First-principles data

Formula; Symmetry; Method; Remark; Result
Cu2NiO2; R-3m; r²SCAN; doubtful; volume 9.7 Å³ per atom
BePd₂; I4/mmm; PBEsol; -; "resistivity from phonons at 300 K (in the basal plane) 3.065 μΩ cm; resistivity from phonons at 300 K (along c) 5.326 μΩ cm; electron-phonon coupling constant λ 0.173; electrons' mean free path at 300 K 26.47 nm"